{"formula": "YBiO4", "sg": "I4_1/amd, No. 141", "case": "biaxial ε∥ = -1.6%, (001) plane", "xc": "r²SCAN", "cell parameter a [Å]": 7.195, "length of lattice vector c [Å]": 7.070, "theoretical density [g/cm3]": 6.567, "mean nearest-neighbor separation [Å]": 2.036, "shortest bond length from O to its first coordination sphere [Å]": 1.992, "maximum first-shell O–neighbour separation r_max [Å]": 1.992}
{"formula": "PbCdSnTe3", "sg": "Imm2, No. 44", "xc": "r²SCAN", "cell parameter a [Å]": 4.474, "unit-cell parameter b [Å]": 6.393, "length of lattice vector c [Å]": 13.35, "theoretical density [g/cm3]": 7.143, "mean nearest-neighbor separation [Å]": 3.084}
{"formula": "LuTaSe4", "sg": "P2/c, No. 13", "case": "at 1 gigapascals", "xc": "HSE06", "cell parameter a [Å]": 6.441, "unit-cell parameter b [Å]": 6.896, "length of lattice vector c [Å]": 6.697, "theoretical density [g/cm3]": 7.713, "mean nearest-neighbor separation [Å]": 2.551, "shortest bond length from Ta to its first coordination sphere [Å]": 2.423}
{"formula": "V3Al", "sg": "Pm-3n", "xc": "r²SCAN", "cell parameter a [Å]": 4.783, "theoretical density [g/cm3]": 5.458, "mean nearest-neighbor separation [Å]": 2.462, "observed": "a = 4.829 Å (A15)"}